Simulation summary

Y₃ScBi₄O₁₂ (space group No. 6) / MACE-MPA-0 (machine-learned potential) / lowest zone-center optical phonon frequency (negative if imaginary): -70.80 1/cm
Cr₆AlSi (space group No. 123) / PBEsol (remark: doubtful) / lowest zone-center optical phonon frequency (negative if imaginary): 175.8 1/cm